{"formula": "Li₂HfF₆", "sg": "#162", "case": "neutral vacancy on the Li sublattice (V_Li), 27-atom cell", "xc": "MS2", "M_tot per cell [Bohr magnetons]": 1, "maximum local spin moment [Bohr magnetons]": 0.072}
{"formula": "BeGeCTe", "sg": "#24", "case": "neutral vacancy on the Be sublattice (V_Be), under +3% of biaxial strain in the (010) plane (on the ordered crystal's own axes), 32-atom cell, from the pure elements", "xc": "MACE-MPA-0 (machine-learned potential)", "defect formation energy [eV]": 1.32}
{"formula": "Pd₄Se", "sg": "#114", "xc": "PET-OMat-S (machine-learned potential)", "average volume per atom [A^3/atom]": 16.2}
{"formula": "AgCuI2", "sg": "P3m1", "case": "(11-20) surface, 6.5 Å film", "xc": "DFT (PBE)", "electron affinity [eV]": 3.20}
{"formula": "HgZnSe₂(112̄0) surface", "sg": "#160", "case": "4.1 Å film", "xc": "r2SCAN meta-GGA", "surface energy γ [J m-2]": 0.20}
{"formula": "YSc₂Al₂N₅", "sg": "#12", "xc": "PET-MAD-S 1.6+D3(BJ) (machine-learned potential)", "Hill-averaged shear modulus GH [GPa]": 140.0, "Young's modulus (Voigt–Reuss–Hill average) [GPa]": 340.3}
{"formula": "phenacite-type Ge₃N₄", "case": "neutral vacancy on the Ge sublattice (V_Ge), 28-atom cell", "xc": "DFT (PBE)", "M_tot per cell [Bohr magnetons]": 4.001, "maximum local spin moment [Bohr magnetons]": 0.642}
{"formula": "MoReS₂Te₂", "sg": "#44", "xc": "PW91+SOC", "remark": "doubtful: the average over energy may be far from the value at the Fermi level itself, and can even change the other way", "density of electronic states g(E) within roughly 0.4 eV on either side of the Fermi level [states/eV per atom]": 0.404}
{"formula": "TaNbN₂(010) surface", "sg": "#26", "case": "5.7 Å film", "xc": "PET-OMAD-S (machine-learned potential)", "surface energy γ [J m-2]": 1.52}
{"formula": "CaHfIrZn", "sg": "#216", "xc": "RPBE", "remark": "doubtful: it includes the strain energy of another functional's geometry", "ΔHf [eV per atom]": -0.29}
{"formula": "thortveitite-type Cd₂As₂O₇(110) surface", "sg": "#12", "case": "5.5 Å film", "xc": "DFT (PBEsol)", "electron affinity [eV]": 5.43}
{"formula": "Al₃BN₄", "sg": "#215", "xc": "revPBE", "ΔHf [eV per atom]": -1.00}